{"formula": "Bi2In2Sb2S9", "sg": "C2/m, no. 12", "xc": "r2SCAN+D3(BJ)", "electron effective mass [m₀]": 0.29}
{"formula": "Mo3WTe8", "sg": "Imm2, no. 44", "case": "-0.75% (010) biaxial strain", "xc": "r2SCAN+rVV10", "remark": "doubtful", "electron effective mass [m₀]": 0.48}
{"formula": "B5PAs3Sb", "sg": "R3m", "case": "+1% biaxial strain in the (10-10) plane", "xc": "GGA-PBEsol", "remark": "doubtful: the gap is so narrow that the bands may be inverted", "electron effective mass [m₀]": 0.32}
{"formula": "CdI2-type SiS2", "sg": "P-3m1, no. 164", "case": "under an applied pressure of 4 GPa", "xc": "r2SCAN-L", "electron effective mass [m₀]": 0.37}
{"formula": "InGa3Al4N8", "sg": "P3m1", "case": "+2.25% uniaxial strain along [0001]", "xc": "GGA-PBEsol", "electron effective mass [m₀]": 0.27}
{"formula": "MgSiO3 post-perovskite", "sg": "Cmcm", "case": "+2.4% uniaxial strain along [100], other dimensions held", "xc": "AK13", "electron effective mass [m₀]": 0.44}
{"formula": "Pb2Cd6Se4Te3S", "sg": "Fmm2, no. 42", "xc": "r²SCAN", "electron effective mass [m₀]": 0.27}
{"formula": "BeHg3Te3S", "sg": "R3m, no. 160", "xc": "TPSS", "electron effective mass [m₀]": 0.06}
{"formula": "Mg2ZrHfN4", "sg": "P2/m, no. 10", "xc": "EV93", "remark": "doubtful", "electron effective mass [m₀]": 0.37}
{"formula": "RbKSe5", "sg": "Cm, no. 8", "xc": "LDA", "electron effective mass [m₀]": 0.30}
{"formula": "K2CaPbI6", "sg": "Fm-3m", "case": "on the lattice of K2CaPbBr6", "xc": "r²SCAN", "electron effective mass [m₀]": 0.31}
{"formula": "Li2SOH2", "sg": "P1", "case": "P1 order with 58% unlike pairs", "xc": "AM05", "electron effective mass [m₀]": 0.55}
{"formula": "zinc-blende BeS", "sg": "F-43m, no. 216", "case": "-1.5% (111) biaxial strain", "xc": "WC", "electron effective mass [m₀]": 0.36}
{"formula": "C10H12N4O5Se", "sg": "P1", "xc": "PBEsol+D3", "remark": "doubtful", "electron effective mass [m₀]": 7.28}
{"formula": "KBaP", "sg": "F-43m, no. 216", "xc": "GGA-PBEsol", "electron effective mass [m₀]": 0.25}
{"formula": "C7H8N4S", "sg": "P21, no. 4", "case": "under an applied pressure of 2 GPa", "xc": "r2SCAN+D3(BJ)", "electron effective mass [m₀]": 5.52}
{"formula": "Sr4Sb2Se", "sg": "I4/mmm, no. 139", "xc": "GGA-PBEsol", "electron effective mass [m₀]": 0.10}
{"formula": "MgGaF5", "sg": "C2/c, no. 15", "xc": "GGA-PBEsol", "electron effective mass [m₀]": 0.55}
{"formula": "CNAS (Ca3Al3Si2NbO14)", "xc": "revTPSS", "remark": "doubtful", "electron effective mass [m₀]": 2.55}
{"formula": "CrHfF6", "sg": "I4/mmm, no. 139", "xc": "r²SCAN", "remark": "doubtful", "electron effective mass [m₀]": 1.41}
{"formula": "Mg2AgGaSeO3", "sg": "Cm", "xc": "LDA", "electron effective mass [m₀]": 0.18}
{"formula": "TiSTe", "sg": "I212121", "xc": "AM05", "electron effective mass [m₀]": 1.25}
{"formula": "RbKCu4Cl4I2", "sg": "Pm, no. 6", "xc": "HSE06", "electron effective mass [m₀]": 0.37}
{"formula": "K2TeI6", "sg": "R-3", "xc": "mBJ", "electron effective mass [m₀]": 0.65}
{"formula": "LiZrIrSn", "sg": "F-43m, no. 216", "xc": "mTASK", "electron effective mass [m₀]": 0.49}
{"formula": "Al4PAsSb2", "sg": "Cm, no. 8", "case": "-1.5% axial strain in the [001] direction", "xc": "mBJ", "electron effective mass [m₀]": 0.40}
{"formula": "ZnHfS3", "sg": "R-3, no. 148", "case": "under an applied pressure of 6 GPa", "xc": "r²SCAN", "electron effective mass [m₀]": 0.74}
{"formula": "NaAgIn2Se4", "sg": "Aem2, no. 39", "xc": "r²SCAN", "electron effective mass [m₀]": 0.14}
{"formula": "Pb3Mg2S5", "sg": "C2/m, no. 12", "xc": "mBJ", "electron effective mass [m₀]": 0.32}
{"formula": "tetragonal Zn2TiO4", "case": "+1.5% (001) biaxial strain", "xc": "r²SCAN", "electron effective mass [m₀]": 1.66}
{"formula": "C4H9PO4S", "sg": "Pc, no. 7", "case": "uniaxially strained by +3% along [001], zero transverse strain", "xc": "HSE06+D3(BJ)", "remark": "doubtful", "electron effective mass [m₀]": 3.12}
{"formula": "Li14P2N6O3", "sg": "P-3", "case": "-2.4% biaxial strain in the (0001) plane", "xc": "TPSS", "remark": "doubtful", "electron effective mass [m₀]": 0.68}